{"formula": "niobium molybdenum manganese phosphide (NbMoMn₃P₅)", "sg": "Pmc2₁, orthorhombic", "case": "treated as non-magnetic", "xc": "r²SCAN+rVV10", "volume [Å³ per atom]": 12.8}
{"formula": "BaSb2O6", "sg": "P-31m", "xc": "r²SCAN+rVV10", "net moment [μB per atom]": 0.00}
{"formula": "FePd₂Pt intermetallic", "sg": "P4/mmm, tetragonal", "xc": "DFT-r2SCAN", "volume [Å³ per atom]": 14.5}
{"formula": "CoNiIr₃In₂ intermetallic", "sg": "Cm, monoclinic", "xc": "DFT-r2SCAN", "volume [Å³ per atom]": 14.9}
{"formula": "strontium iron nickel silicide (SrFe₅Ni₄Si₄)", "sg": "I4/mcm, tetragonal", "xc": "DFT-r2SCAN", "volume [Å³ per atom]": 13.1}
{"formula": "NbVMn₆ intermetallic", "sg": "P4/mmm, tetragonal", "case": "(112) surface plane", "xc": "DFT-r2SCAN", "work function [eV]": 4.38}
{"formula": "MgSb₂S₄", "sg": "Fd-3m, cubic", "xc": "DFT-r2SCAN", "computed least direct gap [eV]": 1.90}
{"formula": "α-B₂O₃", "xc": "diffusion Monte Carlo on cohesion (with LDA's fixed nodes)", "cohesive energy by diffusion Monte Carlo [eV per atom]": 6.71, "measured": "cohesive energy 6.4718 eV per atom (hexagonal, 0 K)"}